crystal & case & method & remark & desorption energy of the etching product [eV] \\
\hline
amorphous HfO$_2$ with 6.7×10¹⁴ F atoms/cm² & reaction HfI2* + 2 F* → Hf vacancy + HfF2I2(g) at a top Hf atom (originally bonded to 5 F and 1 O), 1.19 nm² cell & ωB97M-V//r2SCAN+rVV10 & not checked against measurements; a state may be metastable; one patch of a glass that a learned potential made; the surface is metastable, as it has a lower form & 4.53 \\
α-AlF3(11-20) & reaction Al(py)* + 3 F* → Al vacancy + AlF3(py)(g) (py = pyridine) at a top Al atom (originally bonded to 5 F), 1.39 nm² cell & ωB97M-V//r2SCAN+rVV10 & not checked against measurements & 4.18 \\
fluorinated α-Al2O3(0001), with 15.3 F per nm² & reaction Al(CH3)3* → Al vacancy + Al(CH3)3(g) at a top Al atom (originally bonded to 3 O and 3 F), 1.37 nm² cell & r2SCAN+rVV10 & not checked against measurements & 0.72 \\